1. IrCaF$_{6}$ (R-3, No. 148): r2SCAN in-plane (ab) electron effective mass 18 m₀, electron effective mass m$_{e}$* along the c direction 9.6 m₀
2. BiTiWO6 (C2): r²SCAN+U effective mass of electrons in the [101] direction 0.69 m₀, electron effective mass in a direction tilted 28 degrees from the a axis 1.5 m₀, m$_{e}$*[010] 2.7 m₀
3. Na2CdBr4 (Cmmm): r²SCAN+rVV10 electron effective mass m$_{e}$* along the c direction 0.34 m₀, m$_{e}$*[010] 0.41 m₀, electron effective mass along a 0.42 m₀
4. KAuZrS3 (P21/m): r2SCAN m$_{e}$*[010] 0.54 m₀, m$_{e}$* at 3° from [101] 0.97 m₀, m$_{e}$* at 5° from [10−1] 16 m₀
5. AlSrLiSb$_{2}$ (P3m1, No. 156): r²SCAN+rVV10 in-plane (ab) electron effective mass 0.085 m₀, electron effective mass m$_{e}$* along the c direction 0.31 m₀
6. AgErRaTe$_{3}$ (Cmcm, No. 63): r²SCAN+rVV10 electron effective mass along a 0.29 m₀, m$_{e}$*[010] 0.79 m₀, electron effective mass m$_{e}$* along the c direction 0.93 m₀
7. KPuTiO6 (P-31c): r2SCAN in-plane (ab) electron effective mass 26 m₀
8. Sr$_{3}$Sc$_{2}$Se$_{6}$O$_{18}$ (R-3c, No. 167): r2SCAN in-plane (ab) electron effective mass 6.6 m₀, electron effective mass m$_{e}$* along the c direction 5.5 m₀